DFT results

At the vdW-DF3-opt2 level, Ni6TiZr [Cmmm] shows a density of states within about 0.4 eV of the Fermi level of 0.931 states/eV per atom.
At the GGA-PBEsol level, Mg2CdZnO4 [Cm] shows a computed band gap of 1.34 eV.
According to r2SCAN+SOC, CdCsLaTe3 [Cmcm] has an energy of formation of -1.39 eV per atom.
At the HSE06 level, Cu5In [P2/m] shows a computed band gap of 0.00 eV.